Calculated properties

r2SCAN gives VSi2 (P6222) (C40 phase, pure shear stress on the (0001) plane in the [01-10] direction) a volume change (at 1.4% shear strain) of 0.0 %, a volume change (at 3.5% shear strain) of 0.0 %, a volume change (at 7% shear strain) of 0.1 %, a volume change (at 10.5% shear strain) of 0.1 %, a volume change (at 14% shear strain) of 0.3 % and a volume change (at 17.5% shear strain) of 0.6 %. r2SCAN gives NiSi (Pnma) (MnP structure with b < a < c, strained uniaxially along the (001) normal, no lateral cell relaxation) (remark: the structure may change to another form before the highest stress; past the first instability in r2SCAN) a volume change (at 30% tensile strain) of 30.0 %, a volume change (at 33% tensile strain) of 33.0 %, a volume change (at 34.5% tensile strain) of 34.5 % and a volume change (at 36% tensile strain) of 36.0 %. r2SCAN gives CoSi2 (Fm-3m) (CaF2-type, under pure shear stress on (110) along [1-10]) (remark: past the first instability in r2SCAN) a volume change (at 21% shear strain) of 1.2 %, a volume change (at 24.5% shear strain) of 1.6 %, a volume change (at 28% shear strain) of 2.1 %, a volume change (at 31.5% shear strain) of 2.7 %, a volume change (at 35% shear strain) of 3.3 % and a volume change (at 38.5% shear strain) of 4.1 %. r2SCAN predicts that an ordered alloy with Pt substituting for 1 of 16 W atoms in W (Im-3m) (W15Pt (Pm-3m), neutral cell, [100] uniaxial tension with lateral and shear stresses relaxed) has a volume change (at 15% tensile strain) of 3.8 %, a volume change (at 16.2% tensile strain) of 3.8 % and a volume change (at 17.5% tensile strain) of 3.7 %. r2SCAN predicts that AlN (F-43m) (pure shear stress on the (111) plane in the [11-2] direction) has a volume change (at 1.4% shear strain) of 0.0 %, a volume change (at 3.5% shear strain) of 0.0 %, a volume change (at 7% shear strain) of -0.2 %, a volume change (at 10.5% shear strain) of -0.4 %, a volume change (at 14% shear strain) of -0.7 % and a volume change (at 17.5% shear strain) of -1.2 %. r2SCAN predicts that VC (Fm-3m) (under uniaxial tension along [111], all other stress components relaxed) (remark: run without spin, though a magnetic state lies lower at the highest stress; past the first instability in r2SCAN) has a volume change (at 10% tensile strain) of 5.8 %, a volume change (at 12.5% tensile strain) of 7.3 %, a volume change (at 15% tensile strain) of 8.8 %, a volume change (at 17.5% tensile strain) of 10.2 %, a volume change (at 20% tensile strain) of 11.4 % and a volume change (at 22.5% tensile strain) of 12.1 %. r2SCAN gives CuBe (Pm-3m) (pure shear stress on the (112) plane in the [-1-11] direction) (remark: the structure may change to another form before the highest stress) a volume change (at 31.5% shear strain) of 1.8 % and a volume change (at 35% shear strain) of 2.1 %. r2SCAN gives RuSi (Pm-3m) (uniaxial strain εzz, z ⊥ (111), εxx = εyy = εxy = 0) (remark: past the first instability in r2SCAN) a volume change (at 45% tensile strain) of 45.0 %, a volume change (at 48% tensile strain) of 48.0 %, a volume change (at 51% tensile strain) of 51.0 %, a volume change (at 54% tensile strain) of 54.0 %, a volume change (at 57% tensile strain) of 57.0 % and a volume change (at 60% tensile strain) of 60.0 %. r2SCAN predicts that TiAl (P4/mmm) (L10 structure, in uniaxial strain normal to (110), lateral lattice held) (remark: past the first instability in r2SCAN) has a volume change (at 12% tensile strain) of 12.0 %, a volume change (at 15% tensile strain) of 15.0 %, a volume change (at 18% tensile strain) of 18.0 %, a volume change (at 21% tensile strain) of 21.0 %, a volume change (at 24% tensile strain) of 24.0 % and a volume change (at 27% tensile strain) of 27.0 %. r2SCAN predicts that an ordered alloy with Si on 1 of 8 Ga sites in GaN (P63mc) (wurtzite structure, neutral Ga7SiN8 cell of symmetry P3m1, in tension along [0001], other stresses relaxed) has a volume change (at 1% tensile strain) of 0.5 %, a volume change (at 2.5% tensile strain) of 1.3 %, a volume change (at 5% tensile strain) of 2.8 %, a volume change (at 7.5% tensile strain) of 4.3 %, a volume change (at 10% tensile strain) of 6.0 % and a volume change (at 11.9% tensile strain) of 7.4 %. r2SCAN gives an ordered alloy with Si substituting for 1 of 8 In atoms in InP (F-43m) (F-43m In7SiP8 cell, zero net charge, (111)[11-2] shear deformation with all other strains free to relax) a volume change (at 38.5% shear strain) of -6.8 % and a volume change (at 39.4% shear strain) of -7.1 %.